Computed values

Calculations on Ba2LaBO5 (I4/mcm) with an estimate of Ce³⁺'s light (r2SCAN+U ΔSCF and a learned potential's force constants) (remark: in a strongly distorted host) yield an estimated Stokes shift for trivalent cerium of 0.26 eV and an estimated PL linewidth of each Ce(III) doublet component at room temperature of 207 meV.